DFT results

When the reaction Hf-O + NH3 → Hf-NH2 + H-O of one molecule with one Hf-O bond in amorphous HfAl2O5 (at one 1.96 Å bond picked for a low product, with the attacked Hf bonded to 6 O, and the leaving O to 2 Hf at an angle of 139° to the bond) is calculated with r²SCAN+rVV10 (remark: not checked against measurements; a learned potential made the glass; other bonds change too; the search is unsure in glasses with a metal), the energy of the unreacted molecule adjacent to the bond vs. the isolated molecule and guest-free glass is 0.84 eV.

We ran r²SCAN+rVV10 on the reaction Se-Se + HCl → Se-Cl + H-Se of one molecule with one Se-Se bond in GeSe2 in non-crystalline form (at one typical 2.35 Å bond, attacked Se bonded to 1 Se and 1 Ge, leaving Se bonded to 1 Se and 1 Ge at 99° to the bond) (remark: not checked against measurements; a learned potential made the glass) and found that its energy of the unreacted molecule adjacent to the bond vs. the isolated molecule and guest-free glass is -0.45 eV.

We ran rev-vdW-DF2 on r²SCAN+rVV10 geometries on the reaction Si-O + CH3OH → Si-OCH3 + H-O of one molecule with one Si-O bond in amorphous silicon oxycarbide with 9% C and no H (modelled as Si42C10O64) (at one 1.67 Å bond picked for a low transition state, with the attacked Si bonded to 4 O, and the leaving O to 2 Si at an angle of 133° to the bond) (remark: not checked against measurements; the glass is a bond-switching model; other bonds change too) and found that its energy of the unreacted molecule adjacent to the bond vs. the isolated molecule and guest-free glass is -0.90 eV.

When the reaction S-S + NH3 → S-NH2 + H-S of one molecule with one S-S bond in amorphous GeS2 (at one 2.05 Å bond picked for a low transition state and for a low product, with the attacked S bonded to 1 S and 1 Ge, and the leaving S to 1 S and 1 Ge at an angle of 104° to the bond) is calculated with rev-vdW-DF2 on r²SCAN+rVV10 geometries (remark: not checked against measurements; a learned potential made the glass; other bonds change too), the energy of the unreacted molecule adjacent to the bond vs. the isolated molecule and guest-free glass is -1.39 eV.